First-principles data

- the reaction Mo(NH2)(CO)4* → Mo(NH2)(CO)3* + CO* on Mo/N-terminated β-Mo2N(001): rev-vdW-DF2 d_TS(Mo-C), breaking bond 2.96 Å, imaginary frequency of the transition state (magnitude, rigid slab) 78 cm^-1, net Bader charge on the adsorbate in the activated complex -1.72 e, ZPE correction to the forward barrier -0.02 eV
- detachment of CH₃C(O)CHC(CH₂)O from the Mo adatom of Mo(CH₃C(O)CHC(CH₂)O)* on Mo(111), with CH₃C(O)CHC(CH₂)O remaining on the surface: rev-vdW-DF2 (remark: the barrier may be far too high, as the path may not begin at the reactant's lowest pose) d_TS(Mo-C), breaking bond 2.78 Å, imaginary frequency of the transition state (magnitude, rigid slab) 52 cm^-1, net Bader charge on the adsorbate in the activated complex -1.79 e, ZPE correction to the forward barrier -0.01 eV
- reaction MoH2Cp2* → MoH2(Cp)* + (Cp)* on Si-terminated tetragonal MoSi2(112): rev-vdW-DF2 (remark: DFT didn't follow the whole path) d_TS(Mo-C), breaking bond 2.36 Å, imaginary frequency of the transition state (magnitude, rigid slab) 57 cm^-1, net Bader charge on the adsorbate in the activated complex -0.09 e, ZPE correction to the forward barrier -0.08 eV
- the reaction Mo(C6H6)* → Mo* + C6H6* on Si-terminated Mo3Si(110): rev-vdW-DF2 (remark: a much lower path may exist; DFT didn't follow the whole path) d_TS(Mo-C), breaking bond 3.40 Å, imaginary frequency of the transition state (magnitude, rigid slab) 48 cm^-1, net Bader charge on the adsorbate in the activated complex -1.17 e, ZPE correction to the forward barrier -0.06 eV